PBEsol ΔSCF on r2SCAN+rVV10 geometries run on 0.25 ML O(hcp)/Ru(0001)-(2×2), C atom (in C2H5Zn; bonded to 2 H, C and Zn) of reacted ZnEt2 (split into C2H5Zn (on Ru) and C2H5 (on Ru)), coverage 0.57 per nm² (remark: not checked against measurements; other products may be lower) finished: core-level C 1s binding-energy shift (relative to C bonded to 2 H, C and Zn in gaseous ZnEt2, after adding the adsorbate-free surface's work function) = -1.10 eV
DFT-r2SCAN run on diffusion of tungsten along the Σ3 (112)[1-10] symmetrical tilt grain boundary in body-centered cubic molybdenum (remark: this method missed its lab check) finished: activation energy for diffusion along [1-10] (including any defect formation energy) = 4.30 eV, activation energy for diffusion along [11-1] (including any defect formation energy) = 4.03 eV, activation energy in the easiest direction minus the bulk value = -0.69 eV, minimum Qgb plus segregation energy, relative to lattice diffusion = -0.68 eV
DFT-HSE06 run on rhombohedral YOF (space group R-3m, No. 166), gold interstitial (remark: the guest may have taken a host atom's site) finished: distance between Au and its nearest neighbor F in the -1 charge state = 2.63 Å
HSE06 on r2SCAN geometries run on non-crystalline In–Ga–Zn oxide with [In]:[Ga]:[Zn] = 5:1:3, H on metal at an O vacancy holding two H (charge 0) (remark: such values missed their lab check, which had only other elements; a learned potential made the glass; some sites include a lasting rearrangement of the glass) finished: avg. absolute ²H QCC (C_Q, 12 sites) = 0.057 MHz, smallest ²H NMR quadrupolar coupling magnitude C_Q in a set of 12 sites = 0.035 MHz, unsigned quadrupolar coupling C_Q of the ²H nucleus, greatest value among 12 sites = 0.078 MHz, 1σ scatter of absolute ²H C_Q values over 12 sites = 0.013 MHz
DD-RSH-CAM run on ordered Mg0.5Zn0.5Se (space group P-4m2, No. 115), vanadium atom occupying a magnesium lattice site, an ordered alloy finished: distance between V and its nearest neighbor Se in the +1 charge state = 2.45 Å, V off-site displacement, q = +1 = 0.00 Å, distance between V and its nearest neighbor Se in the 0 charge state = 2.57 Å, V off-site displacement, q = 0 = 0.12 Å
r2SCAN+rVV10 run on initially bare ZrN(100), after adsorbing 1.2 F per nm², 0.84 nm² cell (remark: from a provisional projection) finished: initial mean ICOHP of intact Zr–N backbonds, surface Zr later bonded to 1 added F = -3.69 eV, ⟨ICOHP⟩ of intact Zr–N backbonds, after modification, surface Zr with 1 added F = -3.27 eV
DFT-HSE06 run on baddeleyite (ZrO2), gallium atom occupying a zirconium lattice site neighboring a tantalum atom occupying a zirconium lattice site, charge -1, spin 1/2, about C1 symmetry, nucleus: Zr with 7 O at 2.06 to 2.33 Å, 3.27 Å from the atom with the most spin (remark: hardly checked against measurements for such a metal; the isotropic part is numerically unsure by about 3 MHz; the isotropic part lacks core polarization) finished: a_iso(⁹¹Zr) = 12.3 MHz
DFT-r2SCAN run on indium gallium oxide (amorphous, 3 In per 1 Ga), In atom (bonded to 5 O and 1 H; to 6 O without the defect; 2.33 Å from the defect) at an O vacancy holding one H (charge +1; as H on metal; the missing O was bonded to 2 In and 2 Ga; nearest metals Ga at 1.9 Å, In at 2.3 Å, Ga at 2.4 Å, In at 2.5 Å and Ga at 3.4 Å) (remark: not checked against measurements; a learned potential made the glass; the structure isn't a minimum in HSE06; includes a lasting rearrangement of the glass; without the cell's charged background, about 0.2 eV higher per unit of positive charge; with the core hole its sign may differ) finished: initial-state chemical shift of the In 1s binding energy from its mean in the defect-free film = 0.40 eV, initial-state In 1s core-level binding energy shift relative to the same atom in the defect-free structure = 0.62 eV
ωB97X-D3(BJ) run on post-reaction complex of the abstraction TiF4 + GeH3 → TiF3 + GeH3F in the gas phase, doublet finished: entropy relative to the separated reactants at 298 K and 1 bar = -124.7 J/(mol K), overall charge on the first reactant's atoms by Hirshfeld (stockholder) partitioning = -0.36 e, α minus β electron population on the first reactant's atoms = 0.99
r2SCAN on r2SCAN+rVV10 geometries run on amorphous La2Hf2O7, reaction La-O + H2O → La-OH + H-O of one molecule with one La-O bond, at one 2.42 Å bond picked for a low transition state, with the attacked La bonded to 6 O, and the leaving O to 1 Hf and 2 La at angles of 104° and 131° to the bond (remark: the same calculation in r2SCAN+rVV10 missed its lab check on reaction energies; a learned potential made the glass; other bonds change too; the search is unsure in glasses with a metal; the attacked bond doesn't fully break; the energy may include a settling of the glass) finished: ΔE_rxn (vs. free molecule + empty glass, negative = favourable) = -1.06 eV
r2SCAN+rVV10//rev-vdW-DF2 run on the reaction Ni(CH2CHCH2)(Cp)* → Ni(CH2CHCH2)* + (Cp)* on Ni-terminated δ-Ni2Si(100) (axes b < a < c) precovered with 22.9 Ni per nm², 1.05 nm² cell (remark: the same calculation in rev-vdW-DF2 missed its lab check on clean surfaces' barriers; may include the slab's own magnetism; the program warned about an electronic state) finished: TS energy vs. gas-phase reactant = -3.92 eV
PBEsol on HSE06 geometries run on diamond cubic Si (space group Fd-3m), Zn on Si's site next to interstitial Ni, charge -1, spin 1/2, about Cs symmetry, nucleus: Ni with 5 Si at 2.30 to 2.34 Å and 1 Zn at 2.38 Å, part of the defect and with the most spin (remark: transition-metal guests' couplings missed their lab check; much of the isotropic part may be the PAW potential's error; the orbital term is left out, and may be large) finished: A_iso(⁶¹Ni) = 21.7 MHz